Simulation summary

Formula	Theory	Result
film of Li(110) on Al-terminated Nb2AlC(0001) (211 MAX structure)	r2SCAN+rVV10	work of separation W_sep 2.14 J/m^2; W_adh (upper limit 2 × metal surface energy) 1.10 J/m^2; Young's contact angle 0 degrees; interfacial distance 2.19 Å
two-layer AlGeTe3 slab	r2SCAN+rVV10	out-of-plane interlayer force constant per unit area 39.3 GPa/nm; interlayer shear force constant per unit area 9.0 GPa/nm; interlayer gap between outermost atomic planes 3.643 Å